Calculated properties

An Al atom (bonded to 3 C, and to N of the surface) of intact adsorbed AlMe3 on AlN(0001), with NH2 on three in four of the top Al atoms and NH3 on the rest (coverage 1.00 per nm²) was studied in PBEsol ΔSCF on r²SCAN+rVV10 geometries (remark: not checked against measurements; the slab has an unscreened polarization field), where its Al 2p3/2 core-level shift vs. Al bonded to 3 C in gas-phase Al(CH3)3 equals -3.10 eV.
Within PBEsol ΔSCF on r²SCAN+rVV10 geometries, a surface Al atom (bonded to 6 O; 0.7 Å below the adsorbate-free surface's top heavy atom) beside reacted Cl2 (split into Cl (on O) and Cl (on Al)) on Al2O3(0001) (α phase, clean surface) (at a coverage of 0.73/nm²) (remark: its lab check passed, but had no case like this; other products may be lower) is found to have an EB(Al 2p3/2) − EB(substrate Al 2p3/2) of 0.07 eV.